r2SCAN+rVV10 predicts that the etch step (*Si)SiH2F + HF(g) → *SiH + SiH2F2(g) (HF breaking the last Si-Si back bond) on mono-H-terminated Si(111), one H per top-layer Si (1.15 nm² cell) (remark: this method missed its lab check on barriers) has an activation barrier (from the adsorbed state) of 1.35 eV, a transition-state energy (relative to the separated reactants) of 1.05 eV and a reverse barrier (from the adsorbed products) of 2.47 eV.
r2SCAN+rVV10 gives the reaction O-InMe2* + H2O → O-InMe(OH)* + CH4 (co-reactant's ligand exchange; following O-H* + InMe3 → O-InMe2* + CH4; the grafted In is bonded to one O and one OH of the surface) on alpha-cristobalite SiO₂ (101) surface, single silanol coverage 4.9 /nm² (1.63 nm² cell) (remark: this method missed its lab check on barriers) an activation barrier (from the adsorbed state) of 1.11 eV, a transition-state energy (relative to the separated reactants) of 0.29 eV and a reverse barrier (from the adsorbed products) of 1.45 eV.